{"compound": "AgF", "space_group": "P63/mmc, No. 194", "system": "biaxially strained by +1.2% in the (0001) plane", "method": "PBEsol", "remark": "without LO-TO splitting", "highest phonon wavenumber at q = 0 (without LO–TO splitting) [cm^-1]": 323}
{"compound": "HfNiP", "space_group": "P-6m2", "system": "+1.2% biaxial strain in the (0001) plane", "method": "HSE06", "remark": "without LO-TO splitting", "highest phonon wavenumber at q = 0 (without LO–TO splitting) [cm^-1]": 412}